Simulation summary

When L12 NbRu3 (Pm-3m) (-0.8% biaxial strain in the (111) plane) is calculated with HSE06 hybrid DFT, the calculated bandgap energy is 0.0 eV. As measured, unstrained NbRu3 (phase not stated) has a band gap of 0 eV (a metal, no gap).